First-principles data

At the CCSD(T)//ωB97X-D3(BJ) level, e + CaBr → Ca+ + Br- + e (ion-pair production, gas phase) (remark: not checked against measurements) shows a minimum energy thermochemically required for the reaction at 0 K of 6.32 eV.